Simulation summary

rock-salt SrPo, (001) facet, 16.9 Å thick by DFT (r2SCAN) => electron affinity 2.4 eV
Sn2Mg2GeO8 (C2/m, monoclinic), (100) facet, 10.0 Å thick by DFT (r2SCAN) => electron affinity 3.4 eV
K2Li3Br5 (C2/m), (010) surface, 8.4 Å film by hybrid DFT (HSE06) => electron affinity 1.7 eV
ordered Mg0.5Hg0.5Te (Pmn2_1, orthorhombic), (100) facet, 4.6 Å thick by SCAN+rVV10 => electron affinity 3.5 eV
In4NP3, (11-20)-oriented slab, film thickness ~10 Å by hybrid DFT (HSE06) => electron affinity 4.3 eV
RbSrCl2Br (P4/mbm), (100) surface, 11.4 Å film by WC => electron affinity 2.3 eV
Sr3Cu2O5 (Immm), (010) surface, 7.8 Å film by vdW-DF-cx => electron affinity 3.5 eV
TbH2O2Cl (P2_1/m, monoclinic), (010) facet, 3.6 Å thick by HSE03 (remark: not the ground state; doubtful: the cells may differ in a second way, such as a distortion that only some of them made, so their differences needn't come from the stated change) => electron affinity 1.6 eV